DFT results

formula & symmetry & system & method & remark & result \\
\hline
amorphous TiO2 with 4.1 OH per nm² & - & reaction MoO2(acac)2 → MoO2(acac)* + acac* (MoO2(acac)2 = bis(acetylacetonato)dioxomolybdenum), 1.46 nm² cell & r2SCAN+rVV10 & this method missed its lab check on barriers; a higher saddle may lie on the way; an unconfirmed saddle; one patch of a glass that a learned potential made & E$_{TS}$ relative to the separated reactants -1.06 eV \\
adsorbed N$_2$ on Rh(111) with preadsorbed N at 6.0 atoms/nm² & - & 1.01 nm² surface supercell & optB88-vdW//rev-vdW-DF2 & the same calculation in rev-vdW-DF2 missed its lab check on clean surfaces; the layer has a lower arrangement that the search missed & adsorption energy E$_{ads}$ (negative = bound) -0.57 eV; weakening of adsorption relative to the clean surface (positive if weaker) 0.06 eV \\
CF$_2$ adsorbate on non-crystalline SiO$_2$ with an areal density of 4.1 Si-CH$_3$ groups per nm² & - & adsorbed as the whole molecule, 0.69 per square nanometre & ωB97M-V//r2SCAN+rVV10 & not checked against measurements; one small patch, and a learned potential made the glass; at best metastable, as a reacted form is lower in r2SCAN+rVV10 & adsorption energy (negative if bound) -0.34 eV \\
elementary step Ti(NH$_2$)Br$_4$* → Ti(NH)Br$_4$* + H* at the N/Ti-terminated (100) surface of TiN & - & - & optB88-vdW//rev-vdW-DF2 & the same calculation in rev-vdW-DF2 missed its lab check & energy barrier for the surface reaction from the adsorbed initial state 1.32 eV \\
acid hydrolysis of the Si–Cl bond in SiCl(OH)$_2$-Cl by aqueous H$_3$O⁺ & - & 3 added explicit waters, c(etchant) = 1 mol/L, along the associative path & ωB97M-V/SMD//B3LYP-D4 & this method missed its lab check; probably too high, as the hydronium must stay beside the bond & Gibbs free energy of activation ΔG‡ at 25 °C for the greatest climb from the reactants or any previously reached minimum 66.5 kJ mol⁻¹; log10 of the reaction rate per bond in 1/s from the Eyring equation at 25 °C with 1 M etchant 1.2; log10 k$_{Eyring}$ (second order, per bond, k in L mol⁻¹ s⁻¹, dilute limit, 25 °C) 1.2 \\
tetragonal (P42/nmc) HfO2 with Sr on 6.25% of the cation sites and compensating vacancies on 3.12% of the O sites & - & stress-free, one quasi-random Hf30Sr2O62 cell & r2SCAN+rVV10 & the tetragonal cell is distorted, and is tetragonal only on average & cell volume divided by the number of cation sites 33.50 Å³ \\
a-HfO$_2$ with an OH site density of 6.7 sites/nm² & - & bis(ethylcyclopentadienyl)ruthenium adsorbed on a full inhibitor layer of acetylacetone (enol) (bound by Hacac + OH* → C5H7O2* + H2O; 3.3 per nm²), 1.19 nm² surface unit cell & ωB97M-V//r2SCAN+rVV10 & not checked against measurements; crowded by its periodic images; one patch of a glass that a learned potential made & adsorption energy for molecular (undissociated) adsorption, negative if favorable -0.95 eV \\
2D heterojunction of monolayer MoS$_2$ and polar α-In$_2$Se$_3$-structured monolayer Ga$_2$S$_3$ & - & 2×2/√3×√3 interface, twist θ = 30°, polar sheet strained to commensurability, its P toward MoS$_2$, contact on its CN = 4 side & optB86b-vdW & not checked against measurements & E$_b$ 18.30 meV/Å^2; distance from the top atomic plane of the lower layer to the bottom atomic plane of the upper layer 3.360 Å; change in electrostatic potential from the vacuum below to the vacuum above 1.303 V \\
CuCl$_2$ (bulk) & C2/m & etch reaction CuCl2(s) + 2 HCOOH(g) → Cu(HCOO)2(g) + 2 HCl(g) & HSE06-D3(BJ)//r2SCAN+rVV10 & only r2SCAN+rVV10 has a lab check's verdict & overall ΔE per removed atom 2.34 eV \\
nitrogen incorporated in place of oxygen in an amorphous oxide of In, Ga and Zn in the atomic ratio 1:3:2 & - & O site, d(O–Ga) = 1.86, 1.87, 2.19 Å and d(O–In) = 2.30 Å in the defect-free cell & HSE06 (relaxed in HSE06) & a learned potential made the glass; not checked against measurements, and a related check on crystals missed; one site in one model & charge-state transition level (-/0) under the CBM 1.42 eV; charge-state transition level (-/0) referenced to the VBM 1.42 eV \\
one Al atom on suspended single-layer 1H-MoS$_2$ with two adjacent S2 double vacancies, each an empty column & - & at the top of the penetration barrier & r2SCAN+rVV10 & - & structural deformation energy of the sheet 3.06 eV \\
low-density non-crystalline InGaZnO$_4$ (mass density 4.75 g/cm³) & - & O atom (bonded to 1 In, 1 Ga and 2 Zn; 3.96 Å from the defect) at interstitial H (charge -1; as a hydroxyl; nearest metals Ga at 2.5 Å, Zn at 2.7 Å, In at 2.8 Å, In at 3.1 Å and In at 3.1 Å) & r2SCAN & such values missed their lab check; a learned potential made the glass; metals trap two of the electrons, and in HSE06 such forms are almost never as stable as charge +1; includes a lasting rearrangement of the glass & ¹⁷O C_Q 3.36 MHz; EFG tensor asymmetry 0.88 \\
a-In$_2$O$_3$ & - & In atom (bonded to 5 O at 2.03 to 2.20 Å), defect-free, melt-quenched sample 4 & HSE06 on r2SCAN geometries & such values missed their lab check, which had only other elements; a learned potential made the glass & ¹¹⁵In nuclear quadrupole coupling constant (C_Q) 161 MHz \\
CH3NH2 adsorbed on Si-terminated NiSi2(111) & - & - & rev-vdW-DF2 & - & ΔZPE of adsorption 0.09 eV; Bader charge on the adsorbate (net) 0.00 e; work function shift on adsorption at 1 adsorbate per 1.15 nm² -1.04 eV; maximum harmonic vibrational wavenumber of the adsorbate 3333 cm⁻¹ \\
O-precovered Ru(0001) (θ = 0.25 ML, hcp hollows, 2×2 structure) & - & reaction Hf(NEtMe)4 → Hf(NEtMe)3* + NEtMe* (Hf(NEtMe)4 = tetrakis(ethylmethylamido)hafnium), 1.01 nm² surface unit cell & rev-vdW-DF2//r2SCAN+rVV10 & r2SCAN+rVV10 missed its lab check on barriers; crowded by its periodic images & energy barrier with respect to the adsorbed state 0.14 eV; E$_{TS}$ relative to the separated reactants -2.38 eV \\
Al(CH3CH(CH2)CH3)Br2 adsorbed on Al/Sc-terminated Al3Sc(111) & - & - & rev-vdW-DF2 & this method missed its lab check on binding energies & harmonic ΔG$_{ads}$ at 200 °C, 10 Pa -0.75 eV; harmonic ΔG$_{ads}$ at 300 °C, 10 Pa -0.47 eV; harmonic ΔG$_{ads}$ at 400 °C, 10 Pa -0.19 eV \\
Hf(NEtMe)4 adsorbed on a free sheet of graphene & - & adsorbed as the whole molecule, 0.77 per square nanometre & r2SCAN+rVV10 & not checked against measurements & adsorption energy (negative if bound) -0.83 eV \\
H loss from cyclo[CH$_2$CH$_2$CH$_2$CHCH]* to the surface, giving cyclo[CH$_2$CH$_2$CHCHCH]* + H*, on Ir(111) & - & - & r2SCAN+rVV10//rev-vdW-DF2 & the same calculation in rev-vdW-DF2 missed its lab check & energy barrier for the surface reaction from the adsorbed initial state 0.48 eV; energy of the activated complex relative to the reactant in the gas phase -1.36 eV \\
ordered Hf$_{0.5}$Zr$_{0.5}$O$_2$ & #7 & N interstitial defect, polar orthorhombic phase, Hf and Zr in alternate (001) planes, charge +1, atom: N with 2 O at 1.41 to 1.51 Å, 1 Zr at 2.10 Å and 1 Hf at 2.17 Å, part of the defect & r2SCAN & - & N Bader charge q (ground state) -0.20 e \\
tetragonal (P42/nmc) Hf0.5Zr0.5O2 with Ge on 6.25% of the cation sites & - & stress-free, one quasi-random Hf15Zr15Ge2O64 cell & LDA & not checked against measurements; the cell is held, and may deform if free & direction-averaged optical permittivity 5.34 \\
Ge(100)-(2×1) with 0.5 ML OH and 0.5 ML H, one of each per dimer, every OH on the same side of the dimer row & - & reaction O-H* + SiH3(NiPr2) → O-SiH3* + HNiPr2 (first ligand exchange), surface cell area 1.28 nm² & HSE06-D3(BJ)//r2SCAN+rVV10 & not checked against measurements & binding energy before reaction (negative if bound) -0.76 eV; reaction energy from separated reactants to separated products -0.73 eV; E(separated products, best site found) − E(separated reactants) -0.81 eV \\
the gas-phase reaction cyclo[C(CH3)(SiH3)CHCHCHCH] → cyclo[CH(CH3)CHCHCHCH] + SiH2 & - & - & r2SCAN-D4//ωB97M-V & the same calculation in ωB97M-V missed its lab check on main-group barriers; the saddle lies below the separated products & ΔH‡_298 (single step) 255.2 kJ mol⁻¹ \\
gas-phase reaction AlH → Al + H & - & - & ωB97M(2)//PBE0-D3(BJ) & not checked against measurements & BDE_298 302.7 kJ mol⁻¹ \\
MoOI$_4$* on tetragonal MoSi$_2$(110) (Mo/Si termination) & - & - & detailed balance with unit sticking on optB88-vdW//rev-vdW-DF2 & the same calculation in rev-vdW-DF2 missed its lab check on binding energies & log10 of the thermal desorption rate constant k$_{des}$ in s⁻¹ at 200 °C -48.2; log10 of the thermal desorption rate constant k$_{des}$ in s⁻¹ at 300 °C -36.5; log10 of the thermal desorption rate constant k$_{des}$ in s⁻¹ at 400 °C -28.3 \\
non-polar orthorhombic (Pbcn) HfO2 with Si on 6.25% of the cation sites, with the dopants filling adjacent cation planes in turn, normal to the polar phase's c axis & - & no applied stress or strain, modeled with a Hf$_{30}$Si$_2$O$_{64}$ cell & r2SCAN & not checked against measurements & short lattice constant of the pseudocubic cell 4.876 Å; pseudocubic lattice parameter b$_{pc}$, with a$_{pc}$ ≤ b$_{pc}$ ≤ c$_{pc}$ 5.156 Å; longest pseudocubic lattice constant 5.694 Å \\
initial intermediate in the scission of the Si-N bond of Si(NH₂)₃-NHSi(OH)₃, a molecular model of silicon nitride, by H₃PO₄(aq) & - & 3 further explicit waters, etchant at 1 mol/L, associative path; at this point: adduct & B3LYP-D4/C-PCM & - & length of the Si–N bond to the leaving group 1.736 Å; Si–O distance to the incoming group 1.688 Å; angle subtended at the central atom by the added group and the leaving group 115 ° \\
bare monoclinic-phase ZrO$_2$ (-111) substrate & - & surface Zr atom (bonded to 6 O, and to N of the adsorbate; 0.8 Å below the adsorbate-free surface's top heavy atom) beside the adsorbed product of the step SiMe3(NMe2) → SiMe3* + NMe2*, surface concentration Γ = 0.75 nm⁻² & r2SCAN ΔSCF on r2SCAN+rVV10 geometries & its lab check passed, but had no case like this; its calibration, in a metal, may not carry over; the product may have lower forms; less sure for a transition metal in a compound & zirconium 3d5/2 ionisation energy referred to the adsorbate-free surface's vacuum level after calibration against a single measured line 186.90 eV \\
V_O defect in the interface region of a-HfO$_2$ on a-In$_3$GaZn$_2$O$_8$ & - & a-HfO$_2$ side, 0.4 Å from interface 1, local coordination 2 Hf + 1 In + 1 Zn & HSE06 & one site in one model; a metastable level; this method missed its lab check & (+1/0) charge transition level above the a-In$_3$GaZn$_2$O$_8$ VBM 1.68 eV; (+1/0) charge transition level below the CBM of amorphous In$_3$GaZn$_2$O$_8$ 0.58 eV; (+1/0) charge transition level above the a-HfO$_2$ VBM 2.10 eV; (+1/0) charge transition level below the CBM of amorphous HfO$_2$ 3.46 eV \\
zincblende InP & #216 & Ti atom occupying an In lattice site & DD-RSH-CAM & - & shortest Ti–P bond length, q = +1 2.40 Å; displacement of Ti from the lattice site in charge state +1 0.06 Å; shortest Ti–P bond length, q = 0 2.47 Å; displacement of Ti from the lattice site in charge state 0 0.07 Å \\
zinc blende Al0.75Sc0.25N with Ga on 8.33% of the cation sites & - & stress-free, one quasi-random Al32Sc12Ga4N48 cell & r2SCAN+rVV10 & - & cell volume divided by the number of cation sites 22.78 Å³ \\
gas-phase reaction Zn(dmae)2 → Zn(dmae) + dmae & - & dmae: 2-dimethylaminoethoxo & PBE0-D3(BJ) & - & d(Zn-O) to the leaving ligand in the reactant 1.863 Å; d(Zn-N) to the leaving ligand in the reactant 2.182 Å; total Wiberg-Mayer bond order to the dissociating ligand 0.48; total Bader charge of the departing ligand in the reactant complex -0.62 e; vertical electronic dissociation energy (unrelaxed fragments) 428 kJ mol⁻¹ \\
cyclo[CH2CH2CH2CH2CH2] adsorbed on Si-terminated C54-TiSi2(111) & - & - & detailed balance with unit sticking on optB88-vdW//rev-vdW-DF2 & the same calculation in rev-vdW-DF2 missed its lab check on binding energies & log10 of the thermal desorption rate constant k$_{des}$ in s⁻¹ at 200 °C 10.9; log10 of the thermal desorption rate constant k$_{des}$ in s⁻¹ at 300 °C 11.6; log10 of the thermal desorption rate constant k$_{des}$ in s⁻¹ at 400 °C 12.1 \\